According to r²SCAN+rVV10, CNSOF<sub>5</sub> (Pnma, #62) has a density of 2.44 g/cm^3, an energy above the convex hull of competing phases of 415 meV/atom and a cohesive energy E<sub>c</sub> of 3.73 eV atom⁻¹.

According to r2SCAN meta-GGA, LaCu<sub>3</sub> (Pnma, #62) has a density of 7.80 g/cm^3, an energy above the convex hull of competing phases of 23 meV/atom, a cohesive energy E<sub>c</sub> of 4.05 eV atom⁻¹ and a N(E<sub>F</sub>) of 0.45 per eV per atom.

According to r²SCAN+rVV10, Cu<sub>2</sub>CdSiSe<sub>2</sub>S<sub>2</sub> (C2, #5) has a density of 4.99 g/cm^3, an energy above the convex hull of competing phases of 13 meV/atom and a cohesive energy E<sub>c</sub> of 3.78 eV atom⁻¹.

According to r2SCAN meta-GGA, MgGa<sub>2</sub>SiN<sub>4</sub> (Pmn2<sub>1</sub>, #31) has a density of 4.69 g/cm^3, an energy above the convex hull of competing phases of 6 meV/atom and a cohesive energy E<sub>c</sub> of 4.91 eV atom⁻¹.

At the rev-vdW-DF2 level, LiHf<sub>3</sub>Se<sub>6</sub> (P-3m1, #164) shows a density of 7.45 g/cm^3, an energy above the convex hull of competing phases of 12 meV/atom and a N(E<sub>F</sub>) of 0.26 per eV per atom.

According to r2SCAN meta-GGA, Sn<sub>8</sub>Ge<sub>15</sub>ReO<sub>48</sub> (P1, #1) has a density of 5.18 g/cm^3, an energy above the convex hull of competing phases of 115 meV/atom and a cohesive energy E<sub>c</sub> of 4.88 eV atom⁻¹.

At the r2SCAN meta-GGA level, Sc<sub>8</sub>Ni<sub>7</sub>CuP<sub>8</sub>H (Pm, #6) (non-spin-polarized) shows a density of 5.33 g/cm^3, a cohesive energy E<sub>c</sub> of 5.09 eV atom⁻¹ and a N(E<sub>F</sub>) of 0.214 per eV per atom.

According to r2SCAN meta-GGA, B2 LuZn (Pm-3m) has a density of 9.63 g/cm^3, an energy above the convex hull of competing phases of -66 meV/atom, a cohesive energy E<sub>c</sub> of 3.28 eV atom⁻¹ and a N(E<sub>F</sub>) of 0.63 per eV per atom.

According to r2SCAN meta-GGA, LiY3Al2 (P-3m1) has a density of 3.77 g/cm^3, an energy above the convex hull of competing phases of 5 meV/atom, a cohesive energy E<sub>c</sub> of 3.86 eV atom⁻¹ and a N(E<sub>F</sub>) of 0.59 per eV per atom.

According to r²SCAN0, Ca23GaZr4O32 (Cm) has a density of 3.60 g/cm^3 and an energy above the convex hull of competing phases of 56 meV/atom.

According to r²SCAN+rVV10, Ca<sub>2</sub>FeRuSi<sub>2</sub> (P-4m2, #115) has a density of 4.24 g/cm^3, an energy above the convex hull of competing phases of 78 meV/atom, a cohesive energy E<sub>c</sub> of 4.77 eV atom⁻¹ and a N(E<sub>F</sub>) of 0.33 per eV per atom.

According to r²SCAN+rVV10, Ta<sub>7</sub>S<sub>12</sub> (P-31m, #162) has a density of 7.84 g/cm^3, an energy above the convex hull of competing phases of 15 meV/atom, a cohesive energy E<sub>c</sub> of 6.26 eV atom⁻¹ and a N(E<sub>F</sub>) of 0.37 per eV per atom.